Computed values

Crystal & Symmetry & Case & Theory & Result \\
\hline
monoclinic FeNb$_{4}$V$_{3}$Se$_{20}$ & Pm, No. 6 & (10$\bar{1}$) surface & r2SCAN+rVV10 & surface energy 0.21 J/m2 \\
rhombohedral Sc$_{2}$Rh$_{3}$In & R$\bar{3}$m, No. 166 & - & DFT-r2SCAN & net magnetic moment 0.00 μB/atom \\
tetragonal Pd$_{5}$Al$_{3}$ & I4/mmm, No. 139 & (100) surface & DFT-r2SCAN & surface energy 1.51 J/m2 \\
monoclinic Y$_{5}$Ir$_{2}$O$_{12}$ & C2/m, No. 12 & - & DFT-r2SCAN & bulk modulus 164 GPa \\